trigonal plutonium sesquioxide (Pu2O3) (space group P-3m1), (0001) surface plane, 11.7 Å film
functional: vdW-DF2
remark: doubtful: it includes the strain energy of another functional's geometry
surface energy: 0.57 J/m2

rhombohedral BaPt3(10-10) slab (space group R-3m), 3.9 Å film
functional: r²SCAN
surface energy: 1.24 J/m2

Sc3BiS6 (space group P21/m), (010) surface, 5.6 Å film
functional: r²SCAN
surface energy: 0.77 J/m2

rutile VO2 (space group P42/mnm), (110) surface, 12.8 Å film
functional: rMS-RPBEl
remark: doubtful: it includes the strain energy of another functional's geometry
surface energy: 0.10 J/m2